{"formula": "pair of neutral Os and Tl atoms in vacuum", "case": "classical trajectories on the repulsive branch of the lowest potential curve found, Tl impinging on stationary Os, laboratory impact energy", "xc": "scalar-relativistic r2SCAN", "remark": "not checked against measurements", "nuclear stopping cross-section Sn(E) at E = 207 eV [eV Å²]": 615, "nuclear stopping cross-section Sn(E) at E = 622 eV [eV Å²]": 1220, "nuclear stopping cross-section Sn(E) at E = 2074 eV [eV Å²]": 2400, "nuclear stopping cross-section Sn(E) at E = 6223 eV [eV Å²]": 4200}
{"formula": "an isolated pair of neutral Re and Tl atoms", "case": "lowest electronic state found, classical scattering by the repulsive part of the potential, Re striking Tl at rest, by laboratory energy", "xc": "scalar-relativistic r2SCAN", "remark": "not checked against measurements", "nuclear stopping cross-section Sn(E) at E = 191 eV [eV Å²]": 567, "nuclear stopping cross-section Sn(E) at E = 573 eV [eV Å²]": 1110, "nuclear stopping cross-section Sn(E) at E = 1911 eV [eV Å²]": 2190, "nuclear stopping cross-section Sn(E) at E = 5733 eV [eV Å²]": 3830}
{"formula": "pair of neutral La and Re atoms in vacuum", "case": "classical trajectories on the repulsive branch of the lowest potential curve found, Re impinging on stationary La, laboratory impact energy", "xc": "scalar-relativistic r2SCAN", "remark": "not checked against measurements", "nuclear stopping cross-section Sn(E) at E = 234 eV [eV Å²]": 615, "nuclear stopping cross-section Sn(E) at E = 702 eV [eV Å²]": 1270, "nuclear stopping cross-section Sn(E) at E = 2341 eV [eV Å²]": 2510, "nuclear stopping cross-section Sn(E) at E = 7022 eV [eV Å²]": 4260}